According to LAK on r2SCAN geometries, an O atom (of a hydroxyl; neighbours Ga at 1.95 Å (which has 4 O), Zn at 2.02 Å (4 O), Zn at 2.25 Å (5 O); H at 0.979 Å; 0.98 Å from the defect) at interstitial H (charge -1; as a hydroxyl; nearest metals Ga at 2.3 Å, Zn at 2.5 Å, Zn at 2.5 Å, Zn at 2.5 Å and Ga at 2.6 Å) in amorphous In-Ga-Zn oxide (In:Ga:Zn = 4:2:3) (remark: such values missed their lab check; a learned potential made the glass; it may ionize in a larger cell; metals trap two of the electrons, and in HSE06 such forms are almost never as stable as charge +1; the sign means little, as η is near 1) has a C_Q (e²qQ/h) of ¹⁷O of 4.74 MHz and an EFG tensor asymmetry of 0.97.
At the r²SCAN level, an O atom (bonded to 1 In and 3 Zn; 3.55 Å from the defect) at interstitial H (charge +1; as a hydroxyl; nearest metals Zn at 2.4 Å, Zn at 2.4 Å, Zn at 2.5 Å, Zn at 2.7 Å and Zn at 2.8 Å) in amorphous In-Ga-Zn oxide (In:Ga:Zn = 1:1:4) (remark: such values missed their lab check; a learned potential made the glass) shows a C_Q (e²qQ/h) of ¹⁷O of -2.05 MHz and an EFG tensor asymmetry of 0.19.
According to r²SCAN, an O atom (bonded to 2 In, 1 Ga and 1 Zn; 3.64 Å from the defect) at interstitial H (charge -1; as a hydroxyl; nearest metals Zn at 2.4 Å, Ga at 2.4 Å, Ga at 2.5 Å, Ga at 2.6 Å and In at 2.7 Å) in low-density amorphous InGaZnO$_{4}$ (5.53 g/cm³) (remark: such values missed their lab check; a learned potential made the glass; metals trap two of the electrons, and in HSE06 such forms are almost never as stable as charge +1; includes a lasting rearrangement of the glass) has a C_Q (e²qQ/h) of ¹⁷O of 2.71 MHz and an EFG tensor asymmetry of 0.73.
At the HSE06 on r2SCAN geometries level, an O atom (bonded to 3 In and 1 Zn; to 2 In and 1 Zn without the defect; 3.90 Å from the defect) at an O vacancy holding two H (charge +2; as one H on metal and a hydroxyl; the missing O was bonded to 2 In and 2 Zn; nearest metals In at 2.2 Å, In at 2.6 Å, Zn at 2.7 Å, Zn at 3.0 Å and In at 3.8 Å) in amorphous In-Ga-Zn oxide (In:Ga:Zn = 2:1:2) (remark: such values missed their lab check; a learned potential made the glass; the structure isn't a minimum in HSE06) shows a C_Q (e²qQ/h) of ¹⁷O of 6.11 MHz.
At the r²SCAN level, an O atom (bonded to 2 In and 2 Ga; 3.56 Å from the defect) at interstitial H (charge +1; as a hydroxyl; nearest metals In at 2.6 Å, In at 2.8 Å, Ga at 2.8 Å, In at 2.9 Å and Ga at 3.1 Å) in a-In–Ga–Zn–O with cation ratio In:Ga:Zn = 2:1:1 (remark: such values missed their lab check; a learned potential made the glass) shows a C_Q (e²qQ/h) of ¹⁷O of -3.13 MHz and an EFG tensor asymmetry of 0.70.
According to r²SCAN, an O atom (bonded to 2 In and 1 Ga; to 2 In and 2 Ga without the defect; 2.71 Å from the defect) at an O vacancy (charge +2; the missing O was bonded to 1 In and 2 Ga; nearest metals Ga at 2.0 Å, In at 2.4 Å, Ga at 2.5 Å, Ga at 3.4 Å and Ga at 3.7 Å) in amorphous ternary oxide containing indium and gallium in a mole ratio of 1 to 5 (remark: such values missed their lab check; a learned potential made the glass; the structure isn't a minimum in HSE06; includes a lasting rearrangement of the glass) has a C_Q (e²qQ/h) of ¹⁷O of 3.07 MHz and an EFG tensor asymmetry of 0.56.
According to HSE06 on r2SCAN geometries, an O atom (bonded to 1 In and 3 Zn; 2.94 Å from the defect) at an O vacancy holding one H (charge -1; as H on metal; the missing O was bonded to 1 Ga and 3 Zn; nearest metals Zn at 1.4 Å, Zn at 1.4 Å, Zn at 1.6 Å, Zn at 3.4 Å and Zn at 3.4 Å) in a-In–Ga–Zn–O with cation ratio In:Ga:Zn = 1:3:6 (remark: such values missed their lab check; a learned potential made the glass; metals trap two of the electrons, and in HSE06 such forms are almost never as stable as charge +1) has a C_Q (e²qQ/h) of ¹⁷O of -1.82 MHz.
At the LAK on r2SCAN geometries level, an O atom (bonded to 2 Ga and 2 Zn; 3.36 Å from the defect) at an O vacancy (charge 0; the missing O was bonded to 3 Ga; nearest metals Ga at 1.5 Å, Ga at 1.9 Å, Ga at 2.5 Å, Ga at 3.1 Å and Ga at 3.5 Å) in amorphous Ga-Zn oxide (Ga:Zn = 5:1) (remark: such values missed their lab check; a learned potential made the glass) shows a C_Q (e²qQ/h) of ¹⁷O of -3.54 MHz.